Simulation summary

Calculations on hexagonal CaPb2 in P63/mmc (at the lattice parameters of CaIn2) with PBE yield a density of states within about 0.4 eV of the Fermi energy of 0.456 states/eV per atom. Calculations on Mo5Ge3 in I4/mcm with PBE yield a density of states within about 0.4 eV of the Fermi energy of 0.683 states/eV per atom. With r2SCAN, we obtain for monoclinic RuCuAl4 in P21/m (uniaxially strained by -1.5% along [001]) a density of states within about 0.4 eV of the Fermi energy of 0.385 states/eV per atom. Calculations on monoclinic Ti4GeSi7 in C2 (uniaxially strained by +1.2% along [001]) with PBE yield a density of states within about 0.4 eV of the Fermi energy of 0.379 states/eV per atom, a strain energy Es of 2.303 meV/atom and a tension-positive uniaxial stress of 4.163 GPa.